Computed values

orthorhombic Nd2Co2Al (Immm), at 5 GPa / DFT (PBEsol) / spin polarisation near the Fermi level 75.88 % / maximum local spin moment 2.984 Bohr magnetons
MnTe5 (Cmmm) / DFT (PBEsol) (remark: not the ground state) / density of states N(E) averaged over approximately EF ± 0.2 eV 0.427 states/eV per atom / spin polarisation near the Fermi level -11.11 % / maximum local spin moment 3.770 Bohr magnetons / volumetric magnetocrystalline anisotropy Kmc (positive for easy axis, negative for easy plane) 0.383 MJ/m³ / orbital part of the moment on the most strongly magnetic element 0.060 Bohr magnetons
monoclinic Na3Mn2SbO6 (C2/m) / DFT (r2SCAN) / formation enthalpy -1.94 eV per atom
Mo2As3 (C2/m), +1.6% biaxial strain in the (001) plane, other dimensions held / DFT-LDA / density of states N(E) averaged over approximately EF ± 0.2 eV 0.441 states/eV per atom
orthorhombic W4IrPt3 (Fmm2) / TPSS / density of states N(E) averaged over approximately EF ± 0.2 eV 0.556 states/eV per atom
cubic NiRu (Pm-3m), on the lattice of NiCu / DFT (PBEsol) / computed energy band gap 0.00 eV
triclinic Sc2Al3SiGe (P-1), P-1 order with 100% unlike pairs / r2SCAN+D3(BJ) / computed energy band gap 0.00 eV
tetragonal NbRu5NiAl5 (I-4m2) / HSEsol+SOC / density of states N(E) averaged over approximately EF ± 0.4 eV 0.280 states/eV per atom
hexagonal LuF3 (P6_3/m) / PET-OMat-S+D3(BJ) (machine-learned potential) / B0 85 GPa
C6H22Cl4N2Sn (P-1) / HSE06+D3(BJ) (remark: doubtful: it includes the strain energy of another functional's geometry) / formation enthalpy -0.41 eV per atom
V2AgO6 (P-1) / PBEsol+U / net magnetization 0.11 μB/atom
monoclinic SrPbBi4O8 (Cm), on the lattice of BaSrBi4O8 / DFT (r2SCAN) / hole effective mass (harmonic mean over directions) 3.059 m_e
rhombohedral SnBiSe3 (R-3), +1.6% biaxial strain in the (0001) plane / rev-vdW-DF2 / strain energy 3.234 meV per atom / mean in-plane stress (negative in compression) 1.107 GPa
rhombohedral Co3Al3Si (R-3m) / DFT (r2SCAN) / average volume per atom 12.4 Å^3/atom
La2O3 (Pnma), +1% biaxial strain in the (100) plane / hybrid DFT (HSE06) / computed Eg^dir 4.109 eV; vs experiment: La2O3 (C-form, Ia-3): optical gap 5.6 eV (film, onset of strong absorption, UV absorption edge)
rhombohedral KNi2IO6 (R3) / PET-OMat-S (machine-learned potential) (remark: not the ground state) / elastic stiffness c44 37.73 GPa / Voigt-Reuss-Hill Poisson ratio ν_VRH 0.314 / polycrystalline longitudinal sound velocity 5.606 km s⁻¹ / aggregate shear-wave velocity VS 2.918 km s⁻¹ / Debye temperature from elastic constants 418.2 K
rhombohedral Ga4In3P5As2 (R3m), +1.5% biaxial strain in the (0001) plane / DFT (r2SCAN) / average volume per atom 23.8 Å^3/atom
1T-MoSe2, on the lattice of NbSe2 / r2SCAN-L / computed energy band gap 0.00 eV; vs experiment: unstrained MoSe2 (P63/mmc): band gap 1.1 eV (indirect)
cubic LiMgPtBi (F-43m) / DFT (PBEsol) / formation enthalpy -0.48 eV per atom
In2Te3 (P3m1) / DFT-LDA (remark: doubtful: it includes the strain energy of another functional's geometry) / formation enthalpy -0.02 eV per atom; vs experiment: In2Te3 (F-43m): formation enthalpy -191.7 kJ/mol
monoclinic CrRh2Te4 (C2/m), -3% biaxial strain in the (100) plane, other dimensions held / DFT (r2SCAN) / net magnetization 0.48 μB/atom
FeZn3O4 (Amm2), spins up-up-down / DFT-LDA / net magnetization 0.17 μB/atom
monoclinic W5Co2Ni5 (C2/m) / hybrid DFT (HSE06) / computed energy band gap 0.00 eV
tetragonal Co2MnGa (P4/mmm), started as P4/mmm (form 2) / DFT (PBEsol) / B0 214 GPa
rhombohedral InSiP (R3m) / hybrid DFT (HSE06) / formation enthalpy -0.16 eV per atom
orthorhombic CuC2N3 (Cmcm) / DSH / computed Eg^dir 5.542 eV
ilmenite CdSnO3 (R-3), +2.4% uniaxial strain along [1-100] / DFT (PBEsol) / average volume per atom 13.1 Å^3/atom
tetragonal LaMn2In2B (P4/mmm) / BEEF-vdW / formation enthalpy -0.14 eV per atom
rhombohedral MgAlInHfO6 (R3) / MVS (remark: doubtful) / hole effective mass (harmonic mean over directions) 3.038 m_e
cubic TiFe4Ir (F-43m), spins parallel / DFT (r2SCAN) / net magnetization 1.68 μB/atom
Hf2SnSe6 (P-31m) / r2SCAN+rVV10 / computed energy band gap 0.22 eV
orthorhombic C6H6N2O2 (Pna2_1), at 4 GPa / r2SCAN+D3(BJ) (remark: without LO-TO splitting) / maximum zone-center phonon frequency (no LO-TO splitting) 3466 cm-1